| Formula | Symmetry | Theory | G [GPa] | Young's modulus (Y) [GPa] | Negative ratio of transverse to axial strain | Theoretical density [g/cc] | Bulk modulus [GPa] | Universal anisotropy index A^U |
|---|---|---|---|---|---|---|---|---|
| Br1 Tb1 | R-3m | r2SCAN+rVV10 | 16.9 | 42.4 | 0.26 | 6.56 | 27.1 | 2.0 |
| NbNi3Pd2 | Cmmm | r²SCAN | 83.2 | 221 | 0.32 | 10.2 | 210 | 0.53 |
| CaLa2BiO6 | R3 | r²SCAN | 42.4 | 111 | 0.31 | 6.46 | 86.8 | 0.43 |
| Al7 Mg1 | Fm-3m | r²SCAN | 46.8 | 118 | 0.26 | 2.67 | 83.6 | 0.06 |
| C3 Mo1 Sc2 W1 | Cm | r²SCAN | 124 | 299 | 0.21 | 7.42 | 158 | 0.61 |
| Al3 Ge4 Sm2 | Cmce | r²SCAN | 44.0 | 112 | 0.27 | 6.29 | 79.9 | 0.42 |
| Fe10O11 | P-1 | r2SCAN+U | 65.0 | 172 | 0.32 | 5.57 | 160 | 0.21 |
| Ga1 Sb1 Sc2 | Cmcm | r²SCAN | 43.8 | 109 | 0.24 | 5.12 | 71.0 | 0.78 |
| B1 C1 Hf1 Ni1 | P4/nmm | r²SCAN | 123 | 314 | 0.28 | 10.4 | 237 | 0.43 |
| Cu2 S1 Se3 Si1 Zn1 | Cm | r²SCAN | 33.0 | 86.4 | 0.31 | 5.02 | 75.6 | 0.74 |
| Al4 Y1 Zr1 | F-43m | r²SCAN | 86.2 | 202 | 0.17 | 4.23 | 102 | 0.03 |
| Zr6P2N | C2/m | r²SCAN | 80.3 | 204 | 0.27 | 6.43 | 147 | 0.28 |